{"formula": "Ca2CrAs3", "sg": "P-1", "xc": "PBEsol", "B0 [GPa]": 51}
{"formula": "AgScSe2", "sg": "P42/m", "xc": "r2SCAN", "volume per atom [Å^3/atom]": 31}
{"formula": "GeSb2S2Te2", "sg": "Imm2", "xc": "PET-OMAD-S (machine-learned potential)", "lowest optical phonon frequency at Γ (imaginary shown as negative) [1/cm]": -107.7}
{"formula": "CaMgGe2P4", "sg": "I-4", "case": "with the lattice vectors of CaMgSi2P4", "xc": "EV93", "calculated Eg (direct) [eV]": 1.197}
{"formula": "Sr2PdAg", "sg": "P21/m", "xc": "vdW-DF3-opt1", "density of electronic states g(E) within roughly 0.2 eV on either side of the Fermi level [states/eV per atom]": 0.502}
{"formula": "ordered NbReS3.5Te0.5", "sg": "Pm", "case": "[010] axis strained uniaxially by +1.5%", "xc": "HSE06+D3", "first-shell Re bond distance (max.) [Å]": 2.657, "mean strain normal to the load axis [%]": -0.324}
{"formula": "GaBiS", "sg": "C2/m", "xc": "r2SCAN+D3(BJ)", "volume per atom [Å^3/atom]": 27}
{"formula": "Na3Tl3Ga2N6", "sg": "P-6", "case": "with the lattice vectors of Na3In3Ga2N6", "xc": "revTPSS", "density of electronic states g(E) within roughly 0.4 eV on either side of the Fermi level [states/eV per atom]": 0.441}
{"formula": "Ba4Zn6TlInSn8", "sg": "I-42m", "xc": "PET-OMat-S (machine-learned potential)", "elastic constant C44 [GPa]": 24.12, "Poisson's ratio from the Hill-averaged bulk and shear moduli": 0.326, "longitudinal sound velocity vl (polycrystalline) [km/s]": 3.037, "polycrystalline shear wave velocity [km/s]": 1.544, "Debye temperature derived from elastic moduli [K]": 169.5}
{"formula": "La3Al4Ge2", "sg": "C2/m", "xc": "PBEsol", "calculated band-gap energy [eV]": 0.0}
{"formula": "Cu2CdGeSe2Te2", "sg": "Fmm2", "case": "[100] axis strained uniaxially by -0.8%", "xc": "r2SCAN", "density of electronic states g(E) within roughly 0.2 eV on either side of the Fermi level [states/eV per atom]": 0.025, "energy relative to the unstrained structure [meV/atom]": 0.365, "applied uniaxial stress (σ > 0 for tension) [GPa]": -0.544}
{"formula": "Cr3NiP4", "sg": "P-1", "xc": "PET-OMat-S (machine-learned potential)", "remark": "not the ground state", "Hill-averaged shear modulus GH [GPa]": 100.2, "E_Hill [GPa]": 245.5, "largest normal-mode wavenumber at the simulation cell's Brillouin-zone center [1/cm]": 427.2, "E − E(Pm ordering) [meV/atom]": 15.30, "Poisson's ratio from the Hill-averaged bulk and shear moduli": 0.225, "longitudinal sound velocity vl (polycrystalline) [km/s]": 7.049}
{"formula": "Ba3Sr2ZnO6", "sg": "C2", "xc": "MACE-MPA-0+D3(BJ) (machine-learned potential)", "Hill-averaged shear modulus GH [GPa]": 37.11, "E_Hill [GPa]": 94.56, "Poisson's ratio from the Hill-averaged bulk and shear moduli": 0.274, "longitudinal sound velocity vl (polycrystalline) [km/s]": 4.599, "polycrystalline shear wave velocity [km/s]": 2.566, "Debye temperature derived from elastic moduli [K]": 322.3}
{"formula": "YSeF", "sg": "C2/m", "xc": "HSE06+D3(BJ)", "calculated band-gap energy [eV]": 3.4}
{"formula": "Ag2TeS", "sg": "Cmc21", "xc": "PBEsol", "density of electronic states g(E) within roughly 0.2 eV on either side of the Fermi level [states/eV per atom]": 0.161, "Hill-averaged shear modulus GH [GPa]": 12.14, "E_Hill [GPa]": 34.00, "Poisson's ratio from the Hill-averaged bulk and shear moduli": 0.400, "longitudinal sound velocity vl (polycrystalline) [km/s]": 3.319, "polycrystalline shear wave velocity [km/s]": 1.356}
{"formula": "Zr4TlCdC2", "sg": "P-6m2", "xc": "LDA (VWN)", "density of electronic states g(E) within roughly 0.2 eV on either side of the Fermi level [states/eV per atom]": 0.597}
{"formula": "AcRuCoO6", "sg": "P312", "case": "(10-10) plane strained biaxially by -1%", "xc": "PBEsol", "density of electronic states g(E) within roughly 0.2 eV on either side of the Fermi level [states/eV per atom]": 0.503, "degree of spin polarisation around EF [%]": 57.76, "largest local spin magnetic moment μ_spin [Bohr magnetons]": 1.226, "energy relative to the unstrained structure [meV/atom]": 1.709, "average in-plane stress (tensile positive) [GPa]": -1.891}
{"formula": "Fe5Co3", "sg": "I4/mmm", "xc": "EAM (force field)", "Hill-averaged shear modulus GH [GPa]": 71.81, "E_Hill [GPa]": 190.6, "elastic constant C11 [GPa]": 320.6, "elastic constant C12 [GPa]": 67.60, "elastic constant C13 [GPa]": 163.2, "elastic constant C33 [GPa]": 222.3}
{"formula": "ZrNbCAs", "sg": "P-3m1", "case": "(10-10) plane strained biaxially by +1.2%", "xc": "PBEsol", "calculated band-gap energy [eV]": 0.0}
{"formula": "MgLaYAl", "sg": "P-43m", "xc": "vdW-DF2", "longitudinal sound velocity vl (polycrystalline) [km/s]": 4.310, "polycrystalline shear wave velocity [km/s]": 2.455, "Debye temperature derived from elastic moduli [K]": 266.1}
{"formula": "Ga5NAs3Sb", "sg": "R3m", "xc": "PBEsol", "density of electronic states g(E) within roughly 0.2 eV on either side of the Fermi level [states/eV per atom]": 0.089}
{"formula": "Ni5PdSi3", "sg": "Amm2", "xc": "r2SCAN", "density of electronic states g(E) within roughly 0.2 eV on either side of the Fermi level [states/eV per atom]": 0.279}
{"formula": "CeSc2In3", "sg": "P4/mmm", "xc": "OFR2", "calculated band-gap energy [eV]": 0.0}
{"formula": "Ag2Cu4Pt", "sg": "Imm2", "case": "+3.6% uniaxial strain along [100], other dimensions held", "xc": "PBEsol", "density of electronic states g(E) within roughly 0.2 eV on either side of the Fermi level [states/eV per atom]": 0.312, "energy relative to the unstrained structure [meV/atom]": 10.93, "applied uniaxial stress (σ > 0 for tension) [GPa]": 7.194}
{"formula": "anti-K2NiF4-type Ca4As2O", "xc": "GW (G0W0 from r2SCAN)", "calculated band-gap energy [eV]": 2.4}
{"formula": "Si", "sg": "C2/m", "case": "(010) plane strained biaxially by +3.6%", "xc": "rSCAN", "remark": "doubtful", "electron effective mass m* [m0]": 0.26, "lab value": "unstrained Si (phase not stated): electron mass 0.19 m_e (lowest value of the anisotropic mass)"}
{"formula": "Mn2RuIn", "sg": "F-43m", "xc": "PBEsol+DMFT", "calculated band-gap energy [eV]": 0.0}
{"formula": "Xe", "sg": "Fm-3m", "xc": "HSE06+D3", "photon energy at which the absorption coefficient reaches 10 μm⁻¹ [eV]": 8.012, "power reflection coefficient at 589 nm [%]": 3.352, "real part of the complex refractive index at 589 nm": 1.448, "extinction coefficient k at 589 nm": 0.000, "real part of the complex refractive index at 193 nm": 1.617, "extinction coefficient k at 193 nm": 0.000, "lab value": "Xe (solid, Fm-3m): refractive index 1.443 (at 546.1 nm, solid at the triple point)"}
{"formula": "C6H3Cl2NO2", "sg": "P21/m", "xc": "rVV10", "lowest optical phonon frequency at Γ (imaginary shown as negative) [1/cm]": 15.61}
{"formula": "ordered Zr0.2Ti0.8Se2", "sg": "P-3m1", "xc": "rVV10", "volume per atom [Å^3/atom]": 23}
{"formula": "ZnCrF6", "sg": "R-3", "xc": "r2SCAN-L", "magnetic moment [μB per atom]": 0.2}
{"formula": "C10H8Br2Cl2N2Pt", "sg": "P-1", "xc": "HSE06+D3(BJ)", "electron effective mass m* [m0]": 3.04}